[DFT-r2SCAN] rhombohedral YOF (space group R-3m), Se on F's site: distance from the Se atom to its nearest neighbour, O (charge +5) = 1.76 Å, displacement of the Se atom from the lattice site (charge +5) = 2.25 Å, distance from the Se atom to its nearest neighbour, O (charge +3) = 1.89 Å, displacement of the Se atom from the lattice site (charge +3) = 2.16 Å, distance from the Se atom to its nearest neighbour, O (charge +1) = 1.89 Å, displacement of the Se atom from the lattice site (charge +1) = 0.66 Å